First-principles data

formula; symmetry; system; theory; remark; ballistic Landauer conductance per width [G₀/nm]; ballistic conductance per unit cross-sectional area [×10¹⁵ S/m²]; per-area ballistic conductance ratio (G/A)/(G/A)_bulk; σ/σ_bulk (same constant τ)
Mo3Si; Pm-3n; free-standing 0.43 nm thick (110) film, thickness 5 atomic layers, two Si-terminated surfaces, T = 300 K, I ∥ [001]; PBEsol on rescaled r²SCAN geometries; not checked against measurements; 3.18; 0.574; 0.708; 0.598